Calculated properties

Q: What does r²SCAN on r²SCAN+rVV10 geometries give for an N atom (in a molecule with no bond to the surface; bonded to C and Ta) of intact adsorbed Ta(NtBu)(NEt2)3 on β-Si3N4 (0001) facet functionalized with NH2 at 6.0/nm² and NH at 6.0/nm² (coverage 0.67 × 10¹⁴ cm⁻²)?
A: The ground-state Bader charge of N is -1.29 e, the q_Bader(N) with the core hole (hole charge included) is -1.15 e and the core-hole-induced increase in the adsorbate's Bader electron count (overestimates CT) is 0.05.

Q: What does HSE06-D3(BJ)//r²SCAN+rVV10 give for the etch step (*Si)2SiBr2 + Br2(g) → (*Si)SiBr3 + *SiBr (Br2 breaking the Si-Si back bond; once the site has reacted with 1 Br2) on Si(100)-(2×1), with one Br on each dimer atom (1.18 nm² cell) (remark: r2SCAN+rVV10 missed its lab check on barriers; a higher saddle may lie on the way; a lower path may exist; includes the strain of a crowded layer; one ligand starts as a bridge to another atom; other bonds change too; the saddle covers only a later part of the step)?
A: The energy barrier from the adsorbed state is 1.36 eV, the transition-state energy relative to the separated reactants is 1.00 eV and the max_(i<j) (E_j − E_i) along the reaction path is 1.36 eV.

Task: estimate the binary-encounter-Bethe (BEB) theory on G0W0 levels//ωB97X-D3(BJ) result for gaseous TiO (name: titanium monoxide) (remark: not checked against measurements).
Answer: total ionisation cross section σ_ion for 50 eV electrons 6.14 Å², total ionisation cross section σ_ion for 70 eV electrons 6.35 Å², total ionisation cross section σ_ion for 100 eV electrons 6.20 Å², total ionisation cross section σ_ion for 200 eV electrons 5.06 Å², total ionisation cross section σ_ion for 500 eV electrons 3.09 Å² and total ionisation cross section σ_ion for 1000 eV electrons 1.90 Å²

Task: estimate the rev-vdW-DF2 result for an ordered monolayer of the carboxylic acid C9H18O2 (R-COOH → RCOO* + H*, R = octyl, H* on a surface anion) on bare tetragonal SrTiO3(001), SrO-ended (4.95 molecules/nm², 3 per cell) (remark: this kind of calculation missed its lab check; such changes were mostly too negative).
Answer: WF shift vs. uncoated substrate (flat-band vacuum-level step) 1.98 eV

Q: What does optB88-vdW//rev-vdW-DF2 give for the ligand dissociation Co(acac)* → Co* + acac* on the Co/Si termination of CoSi2(110) (acac: acetylacetonate) (remark: the same calculation in rev-vdW-DF2 missed its lab check; the barrier may be too low, as DFT didn't follow the whole path)?
A: The reaction barrier measured from the adsorbed reactant is 0.59 eV.

Q: What does r²SCAN-D4//ωB97X-D3(BJ) give for the gas-phase reaction Al(CH3CH(CH3)O)(CH3)2 + B(OH)(OSiH3)2 → Al(OB(OSiH3)2)(CH3)2 + CH3CH(CH3)OH (second reactant: a molecular model of boron's hydroxyl; surface modeled: silica) (remark: not checked against measurements; the new group bends back onto the metal, which a surface may not allow)?
A: The enthalpy of reaction at 298 K is -28.8 kJ/mol.

Task: estimate the DD-PBE0 on HSE06 geometries result for a nearest-neighbor Zr_Al–Ca_Al pair in aluminium nitride (AlN) (charge +1, spin 1/2, about C1 symmetry, nucleus: Al with 4 N at 1.85 to 1.90 Å, 1.9 Å from the atom with the most spin, the lower in isotropic coupling's size of 2 such).
Answer: aluminum-27 nuclear quadrupole coupling eQV_zz/h 5.93 MHz and local spin population from Voronoi analysis -0.004 electrons

Q: What does PBEsol give for the band of the Si-O stretch of O bonded to Hf and Si (mixed with the Hf-O stretch of O bonded to Hf and Si; one mode per cell) at the reacting site before the step O-HfCl2(OH)* + H2O → O-HfCl(OH)2* + HCl (earlier: HfCl4 binds at O-H and loses Cl as HCl, then H2O replaces the grafted group's Cl with OH, releasing HCl) on α-cristobalite SiO2(101) with 4.9 single silanols per nm² (1.6 nm² cell) (remark: such values missed their lab check in r2SCAN+rVV10)?
A: The ν̃_harm is 977 1/cm.

Task: estimate the LAK on r²SCAN geometries result for a Zn atom (bonded to 4 O; 2.63 Å from the defect) at interstitial H (charge -1; as H on metal; nearest metals In at 2.0 Å, In at 2.0 Å, Zn at 2.6 Å, Zn at 3.0 Å and Ga at 3.2 Å) in amorphous In-Ga-Zn oxide (In:Ga:Zn = 5:1:3) (remark: such values missed their lab check; a learned potential made the glass; usually not the lowest form at this charge).
Answer: ⁶⁷Zn NQCC (C_Q) 14.9 MHz

Task: estimate the r²SCAN result for antipolar orthorhombic (Pbca) Hf0.5Zr0.5O2 with Eu on 18.8% of the cation sites and compensating vacancies on 4.69% of the O sites (stress-free, one quasi-random Hf13Zr13Eu6O61 cell) (remark: not checked against measurements; the antipolar phase is strongly distorted; a more distorted form of the stress-free antipolar phase is lower).
Answer: shortest cell edge in the pseudocubic setting 5.130 Å, intermediate edge length of the pseudocubic cell 5.171 Å and length of the longest pseudocubic cell edge 5.255 Å

Q: What does PBEsol ΔSCF on r²SCAN+rVV10 geometries give for an I atom (bonded to Ti, and to Al of the surface; I-Ti 2.88 Å, I-surface Al 2.61 Å) of intact adsorbed TiI4 on pristine α-Al2O3(0001) (coverage 0.73 × 10¹⁴ cm⁻²) (remark: not checked against measurements; partly dissociated, with a bond stretched by over 18%; at best metastable, as a reacted form is lower)?
A: The core-level I 3d5/2 binding-energy shift (relative to I bonded to Ti in gaseous titanium tetraiodide) is -1.03 eV.

Q: What does RPBE on r²SCAN geometries give for Sb on Al's site in Mo3Al (Pm-3n) (rich limits set by the pure elements or spontaneous vacancies, ignoring other compounds) (remark: not checked against measurements)?
A: The Sb impurity formation energy in the Mo-rich limit, referenced to bulk Sb is 0.35 eV and the Sb impurity formation energy in the Al-rich limit, referenced to bulk Sb is 1.27 eV.

Task: estimate the transition-state theory on RPBE with r²SCAN+rVV10's prefactor result for an Au monomer on Mg(0001) (remark: the same calculation in r2SCAN+rVV10 missed its lab check on barriers; the prefactor is assumed, and may be tenfold off).
Answer: surface exchange rate per path for the adatom at 25 °C 610 s⁻¹, surface exchange rate per path for the adatom at 100 °C 47000 s⁻¹, surface exchange rate per path for the adatom at 250 °C 6.6e+06 s⁻¹ and surface exchange rate per path for the adatom at 400 °C 1e+08 s⁻¹

Task: estimate the HSE06 result for Zr migration by the interstitial mechanism in alpha-quartz GeO2 (P3121) (path: the lowest for long-range travel along one line, charge +4) (remark: a rival form or path lies close; not checked against measurements).
Answer: minimum eigenvalue of ΔP_ij = P_ij(saddle) − ⟨P_ij(ground state)⟩, averaged over orientations, P being the elastic dipole tensor (positive for expansion) -4.0 eV, middle principal value of the elastic dipole difference between the transition state and the orientational average of the ground state, positive for expansion 1.1 eV and largest principal value of the saddle-point elastic dipole tensor relative to the orientationally averaged ground-state dipole tensor (positive for lattice expansion) 6.2 eV

Task: estimate the r²SCAN+rVV10 result for a top Hf atom (originally bonded to 6 F; already out on the surface, 6.3 Å from its lattice site) carrying 2 C2H5 (the surface has 2 F fewer) on fluorine-terminated m-HfO2(-111) with a F surface density of 18.3 nm⁻² (1.31 nm² cell of a rebuilt version of the surface) (remark: the surface has many rebuilt forms, and lower ones may exist; the surface is metastable, as it has a lower form).
Answer: Bader charge of the Hf atom 2.57 e, total Bader charge of the ligands -1.03 e, Δz of the Hf atom (positive outward) 0.07 Å, d_min(Hf–surface) 2.19 Å and number of bonds still linking the Hf atom to the surface 3

Q: What does rev-vdW-DF2 give for an ordered monolayer of the amine C8H19N (R-NH2 → RNH2*, R = octyl) on bare Au(111) (4.58 molecules per nm², 1 per cell) (remark: without the herringbone reconstruction)?
A: The number of gauche defects in the chains is 0 per cell, the ⟨N_bonds⟩ (molecule–surface) is 1 per molecule and the length of the bond between the molecule's nitrogen atom and the surface gold atom is 2.51 Å.

Q: What does r²SCAN give for an O atom (bonded to 2 In and 2 Zn; 2.93 Å from the defect) at an O vacancy (charge +2; the missing O was bonded to 2 In and 2 Zn; nearest metals Zn at 2.2 Å, In at 2.5 Å, In at 2.6 Å, Zn at 2.7 Å and Zn at 3.1 Å) in amorphous In-Zn oxide (In:Zn = 1:2) (remark: such values missed their lab check; a learned potential made the glass)?
A: The ¹⁷O quadrupole coupling constant (C_Q) is 1.78 MHz and the η (EFG) is 0.53.

Task: estimate the RPBE result for Si dangling bond back-bonded to two Si and one O near the HfSiO4/Si(001) interface (0.7 Å into the Si from interface 1, the upper (001) face of Si against HfSiO4, total charge 0, reaction: Si• + H2O → Si-OH + H) (remark: one path at one site in one model; the released atom ends up bonded, not free; more than one step, with one saddle converged; not checked against measurements).
Answer: reverse barrier 0.78 eV

Task: estimate the B3LYP-D4/C-PCM with no outer waters result for the aqueous species Ti(C6H4O2)2(OH)(H2O)⁻ (distorted octahedral, singlet, ligand bound by 4 phenolic O; ligand, in any protonation state: catecholate).
Answer: harmonic frequency of the highest-energy normal mode 3826 1/cm

Task: estimate the ωB97M-V/SMD//B3LYP-D4 result for the first transition state in the aqueous cleavage of the Si-Sb bond of SiH2(OH)-SbH2 (a cluster model of antimony-doped silicon) by OH⁻ with N(CH3)4⁺ (3 further explicit waters, etchant at 1 mol/L, its parts already together, direct path with no adduct; at this point: Si-O forms, Si-Sb breaks and 2 H transfers).
Answer: Si(central)–Sb(leaving) Wiberg index 0.81, intrinsic atomic orbital (IAO) charge on the Si center 0.98 e, IAO partial charge of the leaving antimony atom -0.05 e and Wiberg bond index of the forming Si–O bond 0.28

Task: estimate the HISS result for Pt_Si near the Si4O5N2/Si(001) interface (in the silicon, 3.4 Å away from interface 1) (remark: one site in one model).
Answer: E(+1/0) − E_V, with E_V of Si 0.14 eV and E(0/-1) − E_V, with E_V of Si 1.01 eV

Task: estimate the HSE06 (relaxed in HSE06) result for interstitial Cl in amorphous In-Ga-Zn oxide (In:Ga:Zn = 5:1:6) (mean over sites) (remark: a learned potential made the glass; not checked against measurements; a lower hop is often missed; one hop doesn't show how mobile it is).
Answer: lowest energy barrier for one Cl jump between sites at charge state -1 1.57 eV

Q: What does r²SCAN+rVV10 with PBEsol's Born charges and ε∞ give for perovskite (BaZrO3)_8 containing 1 Zr-site Ga and 1 O-site F (most stable configuration found, fully relaxed, P4 symmetry, pseudocubic a ≤ b ≤ c, clamped single-domain values at 0 K) (remark: not checked against measurements; functionals disagree on whether it's polar)?
A: The large-signal ε_r (E ∥ c, ±1 MV/cm) is 43.6, the induced dipole moment per unit volume at 1 MV/cm along +c or −c, whichever is dielectrically stiffer is 3.74 μC cm⁻², the stored energy density at 1 MV/cm along c (stiffer field polarity) is 1.86 J/cm³, the field-induced polarisation along c at 1 MV/cm, softer sense is 3.80 μC cm⁻² and the energy stored per unit volume at 1 MV/cm with the field along c in the more easily polarised sense is 1.90 J/cm³.

Task: estimate the r²SCAN+rVV10 result for one Kr atom in amorphous Sc2O3 network (most favorable site in one cell, center to nearest glass atom 2.29 Å before insertion, shortest contact after insertion 2.64 Å for Kr–Sc, no thermal motion) (remark: a learned potential made the glass; bonds of the glass change).
Answer: highest harmonic vibrational wavenumber of the guest in the rigid glass 190 1/cm, 2nd highest guest harmonic frequency in the frozen-host approximation 150 1/cm and guest harm. vib. freq. (3rd highest, glass fixed) 120 1/cm

Task: estimate the r²SCAN+rVV10 with HSE06 band edges result for the point defect Te_As in ordered In0.75Al0.25As (P-43m) (ordered alloy, chemical potentials referenced to the elemental phases) (remark: not checked against measurements).
Answer: defect formation energy at mid-gap -0.13 eV and defect charge state q (E_F at midgap) 1 e

Task: estimate the LAK on r²SCAN geometries result for an O atom (bonded to 3 Ga; 2.35 Å from the defect) at an O vacancy with one H 2.6 Å away (charge -1; as H on metal; the missing O was bonded to 4 Ga; the metals nearest to the vacant site are Ga at 1.5 Å, Ga at 1.8 Å, Ga at 2.3 Å, Ga at 2.3 Å and Ga at 3.3 Å) in amorphous Ga2O3 (remark: such values missed their lab check; a learned potential made the glass; metals trap two of the electrons).
Answer: ¹⁷O quadrupole coupling constant (C_Q) -4.30 MHz

Q: What does r²SCAN give for a vacancy of Te next to interstitial H in ZnTe (F-43m) (charge +1, C2v symmetry, local vibrational mode: the 3rd highest of 4 found about its light atoms, a bend or wag of H across its bonds to Zn and Zn)?
A: The ν_harm is 612 1/cm, the harmonic vibrational frequency (64-site supercell, single k-point) is 607 1/cm and the harmonic wavenumber with deuterium substituted for the hydrogen atom of the defect is 434 1/cm.

Task: estimate the r²SCAN result for (Ca, Hf) co-doped layered hexagonal AlN with 16.7% Ca and 16.7% Hf on the cation sites, layers held flat (Al32Ca8Hf8N48 SQS supercell, one configuration, coherent with wurtzite (0001) at -1% biaxial strain) (remark: not checked against measurements).
Answer: a-axis lattice constant 3.269 Å and cell parameter c 4.759 Å

Task: estimate the RPBE//r²SCAN+rVV10 result for O/Ta(110) with 6.5 O atoms nm⁻² adsorbed on the originally clean surface (0.92 nm² surface cell) (remark: r2SCAN+rVV10 missed its lab check on level shifts).
Answer: E_vac − E_F 4.21 eV and ΔWF vs. unmodified surface -0.42 eV

Q: What does HSE06 on r²SCAN geometries give for an O atom (bonded to 3 Ga at 1.86 to 1.92 Å) in non-crystalline In-Ga oxide of metal composition In:Ga = 1:2 (melt-quench model no. 8, without defects) (remark: such values missed their lab check; a learned potential made the glass)?
A: The ¹⁷O quadrupole coupling constant (C_Q) is 6.18 MHz.

Q: What does PBEsol on r²SCAN geometries give for an added indium atom in amorphous SiOₓ at x = 1.75 (E_F − E_VBM = E_g/2) (remark: not checked against measurements; the glass is a bond-switching model)?
A: The most stable charge state is 1 e.

Task: estimate the r²SCAN+rVV10 result for a short-circuited TiN(111)/ZrO2(001)/TiN(111) capacitor with a polar Pca2_1 film and Ti-terminated electrodes (8 cation planes thick, rock-salt TiN strained to fit the film, abrupt single-domain model, polarization counted from cubic fluorite, with 1 O removed for each outermost cation at its top interface, polarized away from the top interface, planes counted from the interface that the polarization points away from) (remark: not checked against measurements).
Answer: N(E_F) in cation plane 7 0.081 per eV per cation and N(E_F) in cation plane 8 0.35 per eV per cation